Simulation summary

Q: What does DFT-PBEsol give for CaSrTi₂O₆ (space group P4mm) (remark: doubtful)?
A: The hole effective mass m_h* harmonically averaged over directions is 1.341 m_e.

Q: What does DFT (LDA) give for YLaAl₂O₆ (space group P3̄m1)?
A: The hole effective mass m_h* harmonically averaged over directions is 1.680 m_e.

Q: What does DFT-PBEsol give for Ta₂O₅ (space group Cmmm)?
A: The hole effective mass m_h* harmonically averaged over directions is 2.179 m_e.

Task: estimate the DFT-PBE result for InAlN₂ (space group P3m1).
Answer: hole effective mass m_h* harmonically averaged over directions 0.415 m_e

Task: estimate the DFT-PBE result for zinc-blende CdS (space group F4̄3m).
Answer: hole effective mass m_h* harmonically averaged over directions 0.282 m_e
Experimentally, CdS (wurtzite, P63mc) has a hole mass of 0.8 m_e.

Task: estimate the DFT-PBEsol result for Zn₂VAsO₇ (space group C2/m) (remark: doubtful).
Answer: hole effective mass m_h* harmonically averaged over directions 1.982 m_e

Task: estimate the DFT-PBEsol result for KScSTe (space group Pmm2) (remark: doubtful).
Answer: hole effective mass m_h* harmonically averaged over directions 0.663 m_e

Task: estimate the WC result for TaPO₅ (space group C2/c) (on the lattice of VPO5) (remark: doubtful).
Answer: hole effective mass m_h* harmonically averaged over directions 1.270 m_e

Q: What does DFT-PBE give for CaZrO3 (space group Cm) (-2.4% biaxial strain in the (010) plane) (remark: doubtful)?
A: The hole effective mass m_h* harmonically averaged over directions is 3.952 m_e.

Task: estimate the GFN1-xTB (tight binding) result for GeSi₄C₅ (space group R3m) (+1.5% biaxial strain in the (0001) plane).
Answer: hole effective mass m_h* harmonically averaged over directions 0.791 m_e, strain energy per atom 7.438 meV per atom and mean in-plane stress σ_∥ (positive = tensile) 6.758 GPa

Task: estimate the DFT-PBE result for SrReH9 (space group P63/mmc).
Answer: hole effective mass m_h* harmonically averaged over directions 0.641 m_e, Hill shear modulus 18.77 GPa, E_Hill 48.10 GPa, elastic tensor component C11 59.07 GPa and elastic tensor component C12 20.31 GPa

Q: What does PBE+rVV10L give for P₂Se₅ (space group Fdd2)?
A: The hole effective mass m_h* harmonically averaged over directions is 0.845 m_e.

Task: estimate the r2SCAN+rVV10 result for Sc2Ge2O5 (space group P-3m1) (remark: doubtful).
Answer: hole effective mass m_h* harmonically averaged over directions 1.070 m_e

Q: What does LAK give for Al₃PAs₂ (space group Imm2)?
A: The hole effective mass m_h* harmonically averaged over directions is 0.325 m_e.

Q: What does DFT-PBE give for a two-dimensional structure of ScSbTe₃?
A: The hole effective mass m_h* harmonically averaged over directions is 0.522 m_e.

Q: What does DFT (LDA) give for ferroelectric LiNbO3 (space group R3c) (at 6 GPa) (remark: doubtful)?
A: The hole effective mass m_h* harmonically averaged over directions is 1.688 m_e.